compound & space group & case & method & remark & result & observed \\
\hline
orthorhombic NbCl$_2$BrI & Immm & sulfur on the chlorine site (S$_{\mathrm{Cl}}$), 1 out of 12 & DD-RSH-CAM & - & theoretical largest E$_g$ near the Fermi energy 2.297 eV; theoretical energy gap between occupied and unoccupied states 2.297 eV; total magnetic moment per cell 1 μ_B; maximum site-projected spin moment 0.597 μ_B & - \\
rhombohedral Al$_5$Ga$_3$P$_7$As & R3m & neutral phosphorus vacancy (V$_{\mathrm{P}}$) (site 3 of 7), periodic cell with 48 atoms & DFT-HSE06 & - & theoretical largest E$_g$ near the Fermi energy 0.807 eV; theoretical energy gap between occupied and unoccupied states 0.000 eV & - \\
LaY3O6 & R3 & neutral Y vacancy (site 3 of 3), 70-atom cell & DFT-HSE06 & - & theoretical largest E$_g$ near the Fermi energy 3.586 eV; theoretical energy gap between occupied and unoccupied states 1.964 eV; total magnetic moment per cell 3 μ_B; maximum site-projected spin moment 0.711 μ_B & - \\
monoclinic Zn$_2$SrK$_2$S$_4$ & C2/m & oxygen on the sulfur site (O$_{\mathrm{S}}$) (3-fold site), 1 out of 24 & DFT-HSE06 & - & theoretical largest E$_g$ near the Fermi energy 3.051 eV; theoretical energy gap between occupied and unoccupied states 3.051 eV & - \\
InAl5Sb6 & P3m1 & - & PBEsol+D3(BJ) & - & theoretical largest E$_g$ near the Fermi energy 0.806 eV; theoretical energy gap between occupied and unoccupied states 0.806 eV & - \\
triclinic Sn$_2$KSe$_4$ & P1 & bromine on the selenium site (Br$_{\mathrm{Se}}$) (site 2 of 5), 1 out of 16 & DFT-PBEsol & - & theoretical largest E$_g$ near the Fermi energy 0.588 eV; theoretical energy gap between occupied and unoccupied states 0.000 eV & - \\
chalcopyrite copper gallium selenide & - & molybdenum on the gallium site (Mo$_{\mathrm{Ga}}$), x_Mo = 12.5% & DFT-HSE06 & - & theoretical largest E$_g$ near the Fermi energy 0.945 eV; theoretical energy gap between occupied and unoccupied states 0.945 eV; total magnetic moment per cell 1 μ_B; maximum site-projected spin moment 0.838 μ_B & undoped CuGaSe2 (chalcopyrite, I-42d): band gap 1.67 eV (direct) \\
monoclinic HAlSO$_5$ & C2/c & lead on the aluminum site (Pb$_{\mathrm{Al}}$), 1 out of 4 & TM & - & theoretical largest E$_g$ near the Fermi energy 3.995 eV; theoretical energy gap between occupied and unoccupied states 0.375 eV & - \\
c-trihafnium tetranitride & - & bismuth on the hafnium site (Bi$_{\mathrm{Hf}}$), 1 out of 12 & DFT-HSE06 & - & theoretical largest E$_g$ near the Fermi energy 0.597 eV; theoretical energy gap between occupied and unoccupied states 0.000 eV & undoped Hf3N4 (cubic (c-Hf3N4), I-43d): band gap 1.8 eV \\
Zr3N4 & R-3m & neutral N vacancy (4-fold site), 28-atom cell & DFT-HSE06 & - & theoretical largest E$_g$ near the Fermi energy 0.986 eV; theoretical energy gap between occupied and unoccupied states 0.000 eV & undoped Zr3N4 (cubic Th3P4 type, I-43d): band gap 1.6 eV (direct; spectroscopy combined with theory, soft X-ray spectroscopy) \\
monoclinic ordered In$_{0.6}$Al$_{0.4}$Sb & Cm & neutral antisite indium on the antimony sublattice (In$_{\mathrm{Sb}}$) (site 3 of 3), periodic cell with 30 atoms & DFT-HSE06 & - & theoretical largest E$_g$ near the Fermi energy 0.484 eV; theoretical energy gap between occupied and unoccupied states 0.000 eV & - \\
chalcopyrite zinc germanium diarsenide & - & iron on the zinc site (Fe$_{\mathrm{Zn}}$), 1 out of 8 & DFT-r2SCAN & - & theoretical largest E$_g$ near the Fermi energy 0.211 eV; theoretical energy gap between occupied and unoccupied states 0.211 eV & undoped ZnGeAs2 (chalcopyrite, I-42d): band gap 1.15 eV (300 K) \\
hexagonal MnBaCO$_3$F$_2$ & P6$_3$/m & neutral manganese vacancy (V$_{\mathrm{Mn}}$), periodic cell with 48 atoms & PBE0 & doubtful & theoretical largest E$_g$ near the Fermi energy 1.219 eV & - \\
Sn3PtS6Te2 & Cm & - & B1WC & - & theoretical largest E$_g$ near the Fermi energy 0.775 eV; theoretical energy gap between occupied and unoccupied states 0.775 eV & - \\
trigonal ordered CdSe$_{0.5}$Te$_{0.5}$ & P3m1 & neutral antisite cadmium on the tellurium sublattice (Cd$_{\mathrm{Te}}$), periodic cell with 36 atoms & RS-DDH & - & theoretical largest E$_g$ near the Fermi energy 0.834 eV & - \\
tetragonal tungstic oxide & P4/ncc & iridium on the tungsten site (Ir$_{\mathrm{W}}$), 1 out of 8 & DD-RSH-CAM & - & theoretical largest E$_g$ near the Fermi energy 1.475 eV; theoretical energy gap between occupied and unoccupied states 1.475 eV; total magnetic moment per cell 3 μ_B; maximum site-projected spin moment 1.330 μ_B & undoped WO3 (γ, monoclinic I): band gap 2.6 eV (298 K) \\